We ran DFT (PBE) on orthorhombic HfWO5 in Pmn21, #31 and found that its electron band mass is 0.76 mₑ. When CoPd in C2/m (-0.5% biaxial strain in the (100) plane) is calculated with DFT (PBE), the DOS within ~0.2 eV of EF is 1.158 states/eV per atom, the avg. Fermi velocity vF is 2.678 10⁵ m/s, the electron spin polarization in an energy window around EF is -77.90 %, the largest atomic spin magnetic moment is 1.961 μB, the elastic strain energy is 0.664 meV atom⁻¹ and the mean in-plane stress σ∥ (positive = tensile) is -1.748 GPa. Experimentally, unstrained CoPd (phase not stated) has an ordered moment of 2 μB (for Co, neutron diffraction). When Cd2GeSiN4 in P21 is calculated with PET-OMAD-S (machine-learned potential), the isotropic shear modulus μ (Hill approximation) is 77.58 GPa, the Young's modulus (Voigt–Reuss–Hill average) is 201.4 GPa, the polycrystalline Poisson's ratio ν (Hill average) is 0.298, the longitudinal wave velocity of the polycrystalline aggregate is 6.506 km s⁻¹, the speed of sound (shear waves, polycrystal) is 3.488 km s⁻¹ and the elastic Debye temperature θD is 500.8 K. When GeSiN2O in Cm (+1.5% uniaxial strain along [010]) is calculated with PET-OMAD-S+D3(BJ) (machine-learned potential), the elastic strain energy is 1.769 meV atom⁻¹ and the uniaxial stress σ (positive in tension) is 2.967 GPa. When Ta3WC4 in R-3m is calculated with PET-MAD-S 1.6 (machine-learned potential), the bulk elastic modulus is 278 GPa. When trigonal Sn2S3Se in P3m1, #156 is calculated with DFT-LDA, the DOS within ~0.2 eV of EF is 0.401 states/eV per atom. When tetragonal GeSnO2 in P4mm, #99 is calculated with DFT-LDA (remark: doubtful: it includes the strain energy of another functional's geometry), the E_f is -1.4 eV/atom. When rhombohedral Cu5NiF8 in R-3m, #166 is calculated with r2SCAN meta-GGA, the largest atomic spin magnetic moment is 1.730 μB. We ran DFT (PBE) on rhombohedral B6AlP7 in R3m, #160 and found that its DOS within ~0.4 eV of EF is 0.084 states/eV per atom. We ran PET-MAD-S 1.6+D3(BJ) (machine-learned potential) on monoclinic Al2TaNbO8 in Cm, #8 (-2% (001) biaxial strain) and found that its mean atomic volume is 12 Å3/atom. When tetragonal Cd2HfSnO6 in I4/m, #87 is calculated with DFT (PBE), the computed band gap Eg is 1.1 eV. When double perovskite Ca2TiSiO6 (+4.5% (001) biaxial strain) is calculated with DFT-LDA (remark: doubtful), the harmonic average of the effective mass of holes over crystal directions is 1.132 mₑ.